First-principles data

amorphous Hf77Al15Zr8 oxynitride with 42% N; r2SCAN+rVV10 (remark: a learned potential made the glass; this method failed its lab check; its conductivities tend to be low); κ$_{AF}$ at 600 K: 0.977 W/(m K)
amorphous Si–Sb–Se (15 at.% Si, 15 at.% Sb and 70 at.% Se); r2SCAN+rVV10 (remark: a learned potential made the glass; this method failed its lab check; its conductivities tend to be low); κ$_{AF}$ at 100 K: 0.119 W/(m K); κ$_{AF}$ at 150 K: 0.126 W/(m K); κ$_{AF}$ at 200 K: 0.129 W/(m K); κ$_{AF}$ at 250 K: 0.130 W/(m K); κ$_{AF}$ at 400 K: 0.133 W/(m K); κ$_{AF}$ at 500 K: 0.133 W/(m K)
amorphous silicon hafnium germanium oxide (Hf/(Si+Hf+Ge) = 0.32, Ge/(Si+Hf+Ge) = 0.26); r2SCAN+rVV10 (remark: a learned potential made the glass; the cells have voids; this method failed its lab check; its conductivities tend to be low); κ$_{AF}$ at 600 K: 0.662 W/(m K)
amorphous Sn–Ge–Te (12 at.% Sn, 22 at.% Ge and 66 at.% Te); r2SCAN+rVV10 (remark: a learned potential made the glass; this method failed its lab check; its conductivities tend to be low); κ$_{AF}$ at 600 K: 0.150 W/(m K)
amorphous SiZrPO$_x$ (Si:Zr:P = 72:23:5); r2SCAN+rVV10 (remark: a learned potential made the glass; this method failed its lab check; its conductivities tend to be low); κ$_{AF}$ at 100 K: 0.412 W/(m K); κ$_{AF}$ at 150 K: 0.550 W/(m K); κ$_{AF}$ at 200 K: 0.643 W/(m K); κ$_{AF}$ at 250 K: 0.709 W/(m K); κ$_{AF}$ at 400 K: 0.829 W/(m K); κ$_{AF}$ at 500 K: 0.873 W/(m K)
amorphous Si-Mg-O-N (cation ratio Si:Mg = 64:36, N/(N+O) = 0.63); r2SCAN+rVV10 (remark: a learned potential made the glass; this method failed its lab check; its conductivities tend to be low); κ$_{AF}$ at 600 K: 1.48 W/(m K)
amorphous Sb–Se (42 at.% Sb and 58 at.% Se); r2SCAN+rVV10 (remark: a learned potential made the glass; this method failed its lab check; its conductivities tend to be low); κ$_{AF}$ at 100 K: 0.160 W/(m K); κ$_{AF}$ at 150 K: 0.171 W/(m K); κ$_{AF}$ at 200 K: 0.176 W/(m K); κ$_{AF}$ at 250 K: 0.178 W/(m K); κ$_{AF}$ at 400 K: 0.181 W/(m K); κ$_{AF}$ at 500 K: 0.182 W/(m K)
amorphous Hf-Al-O-N (cation ratio Hf:Al = 58:42, N/(N+O) = 0.07); r2SCAN+rVV10 (remark: a learned potential made the glass; this method failed its lab check; its conductivities tend to be low); κ$_{AF}$ at 100 K: 0.370 W/(m K); κ$_{AF}$ at 150 K: 0.535 W/(m K); κ$_{AF}$ at 200 K: 0.670 W/(m K); κ$_{AF}$ at 250 K: 0.772 W/(m K); κ$_{AF}$ at 400 K: 0.946 W/(m K); κ$_{AF}$ at 500 K: 1.00 W/(m K)
amorphous InSiO$_x$ (In:Si = 95:5); r2SCAN+rVV10 (remark: a learned potential made the glass; this method failed its lab check; its conductivities tend to be low); κ$_{AF}$ at 100 K: 0.431 W/(m K); κ$_{AF}$ at 150 K: 0.562 W/(m K); κ$_{AF}$ at 200 K: 0.652 W/(m K); κ$_{AF}$ at 250 K: 0.713 W/(m K); κ$_{AF}$ at 400 K: 0.804 W/(m K); κ$_{AF}$ at 500 K: 0.831 W/(m K)
amorphous ZrBiTiO$_x$ (Zr:Bi:Ti = 50:28:22); r2SCAN+rVV10 (remark: a learned potential made the glass; this method failed its lab check; its conductivities tend to be low); κ$_{AF}$ at 600 K: 0.932 W/(m K)
amorphous Ge–As–Se (38 at.% Ge, 7 at.% As and 55 at.% Se); r2SCAN+rVV10 (remark: a learned potential made the glass; this method failed its lab check; its conductivities tend to be low); κ$_{AF}$ at 600 K: 0.183 W/(m K)
amorphous Si94B6 oxynitride with 82% N; r2SCAN+rVV10 (remark: a learned potential made the glass; this method failed its lab check; its conductivities tend to be low); κ$_{AF}$ at 600 K: 1.74 W/(m K)